{"formula": "Pt2GeSi", "sg": "Pmn2_1", "case": "under biaxial strain of +3% in the (001) plane", "xc": "PET-MAD-S 1.6 (machine-learned potential)", "energy relative to the unstrained cell [meV/atom]": 16.34, "mean in-plane stress, positive in tension [GPa]": 4.982}
{"formula": "mixed-valence perovskite CsAuCl3", "case": "ε_[001] = +2.4%, uniaxial", "xc": "MACE-MPA-0+D3(BJ) (machine-learned potential)", "energy relative to the unstrained cell [meV/atom]": 2.041, "uniaxial stress, positive in tension [GPa]": 0.855}
{"formula": "rhombohedral Sb", "sg": "R-3m", "case": "under biaxial strain of +2% in the (0001) plane", "xc": "LDA", "energy relative to the unstrained cell [meV/atom]": 7.297, "mean in-plane stress, positive in tension [GPa]": 1.980}
{"formula": "Ni2MnGa", "sg": "Fm-3m", "case": "under biaxial strain of +0.5% in the (001) plane", "xc": "PET-OMat-S (machine-learned potential)", "energy relative to the unstrained cell [meV/atom]": -0.080, "mean in-plane stress, positive in tension [GPa]": -0.221}
{"formula": "Ni3ISn2N", "sg": "R3m", "case": "ε_[1-100] = -1%, uniaxial", "xc": "MACE-MPA-0 (machine-learned potential)", "energy relative to the unstrained cell [meV/atom]": 0.236, "uniaxial stress, positive in tension [GPa]": -0.448}
{"formula": "Ba2BiTaO6", "sg": "R-3", "case": "+2% biaxial strain in (0001), no Poisson relaxation", "xc": "PET-OMAD-S (machine-learned potential)", "energy relative to the unstrained cell [meV/atom]": 11.37, "mean in-plane stress, positive in tension [GPa]": 5.572}
{"formula": "21R-SiC", "case": "under biaxial strain of +2.4% in the (0001) plane", "xc": "EDIP (force field)", "energy relative to the unstrained cell [meV/atom]": 18.32, "mean in-plane stress, positive in tension [GPa]": 11.45}
{"formula": "Li4Mg2SiSn", "sg": "Cmm2", "case": "ε_[001] = +1%, uniaxial", "xc": "PBEsol", "energy relative to the unstrained cell [meV/atom]": 0.198, "uniaxial stress, positive in tension [GPa]": 0.418}
{"formula": "AgTaO3", "sg": "Pm-3m", "case": "under biaxial strain of +3% in the (001) plane", "xc": "PET-OMat-S (machine-learned potential)", "energy relative to the unstrained cell [meV/atom]": 29.66, "mean in-plane stress, positive in tension [GPa]": 11.65}
{"formula": "Nb2Cr2CN", "sg": "P4mm", "case": "ε_[100] = -1.5%, uniaxial", "xc": "PET-OMat-S (machine-learned potential)", "energy relative to the unstrained cell [meV/atom]": 2.378, "uniaxial stress, positive in tension [GPa]": -4.483}
{"formula": "MoWS4", "case": "two-dimensional structure, +3% equibiaxial in-plane strain", "xc": "Stillinger-Weber (force field)", "energy relative to the unstrained cell [meV/atom]": 21.12, "mean in-plane stress, positive in tension [N/m]": 3.719}
{"formula": "HfSSe", "sg": "Pm", "case": "under biaxial strain of -1.5% in the (001) plane", "xc": "MACE-MPA-0+D3(BJ) (machine-learned potential)", "energy relative to the unstrained cell [meV/atom]": 5.036, "mean in-plane stress, positive in tension [GPa]": -2.449}
{"formula": "epsilon-TaN", "sg": "P-62m", "case": "under biaxial strain of +1.5% in the (0001) plane", "xc": "PET-OMAD-S (machine-learned potential)", "energy relative to the unstrained cell [meV/atom]": 9.823, "mean in-plane stress, positive in tension [GPa]": 9.019}
{"formula": "α-GaN", "case": "under biaxial strain of +1% in the (0001) plane", "xc": "SevenNet-l3i5 (machine-learned potential)", "energy relative to the unstrained cell [meV/atom]": 2.873, "mean in-plane stress, positive in tension [GPa]": 3.851}
{"formula": "Ta3Nb4Ru7", "sg": "P4mm", "case": "+2.25% biaxial strain in the (001) plane, other dimensions held", "xc": "PET-OMat-S (machine-learned potential)", "energy relative to the unstrained cell [meV/atom]": 23.28, "mean in-plane stress, positive in tension [GPa]": 9.853}
{"formula": "W3MoSe4Te4", "sg": "Cm", "case": "under biaxial strain of +1.6% in the (100) plane", "xc": "MACE-MPA-0+D3(BJ) (machine-learned potential)", "energy relative to the unstrained cell [meV/atom]": 5.737, "mean in-plane stress, positive in tension [GPa]": 2.113}
{"formula": "YSc2N3", "sg": "P-3m1", "case": "ε_[0001] = +1%, uniaxial", "xc": "r2SCAN", "energy relative to the unstrained cell [meV/atom]": 1.470, "uniaxial stress, positive in tension [GPa]": 3.796}
{"formula": "NaAgO2", "sg": "C2/m", "case": "+4.5% shear deformation between [010] and [100]", "xc": "PBEsol", "energy relative to the unstrained cell [meV/atom]": 1.347, "shear stress [GPa]": 0.730}
{"formula": "MgZnO2", "sg": "Cm", "case": "ε_[010] = +4.5%, uniaxial", "xc": "rigid-ion Morse (force field)", "energy relative to the unstrained cell [meV/atom]": 5.221, "uniaxial stress, positive in tension [GPa]": 2.792}
{"formula": "AlGaZnO4", "sg": "R3m", "case": "ε_[11-20] = +3%, uniaxial", "xc": "PBE", "energy relative to the unstrained cell [meV/atom]": 3.535, "uniaxial stress, positive in tension [GPa]": 3.624}
{"formula": "alpha-TiNBr", "sg": "Pmmn", "case": "+0.75% biaxial strain in the (001) plane", "xc": "PET-OMAD-S+D3(BJ) (machine-learned potential)", "energy relative to the unstrained cell [meV/atom]": 1.355, "mean in-plane stress, positive in tension [GPa]": 1.695}
{"formula": "hexagonal-diamond Ge", "sg": "P6_3/mmc", "case": "under biaxial strain of -2.4% in the (10-10) plane", "xc": "SCAN", "energy relative to the unstrained cell [meV/atom]": 14.40, "mean in-plane stress, positive in tension [GPa]": -4.492}
{"formula": "Co2Al5", "sg": "C2/m", "case": "under biaxial strain of +0.8% in the (100) plane", "xc": "PET-OMAD-S (machine-learned potential)", "energy relative to the unstrained cell [meV/atom]": 1.252, "mean in-plane stress, positive in tension [GPa]": 1.865}
{"formula": "Ni3Pb2S2", "sg": "R-3m", "case": "under biaxial strain of -1.5% in the (0001) plane", "xc": "SevenNet-l3i5 (machine-learned potential)", "energy relative to the unstrained cell [meV/atom]": 1.969, "mean in-plane stress, positive in tension [GPa]": -1.151}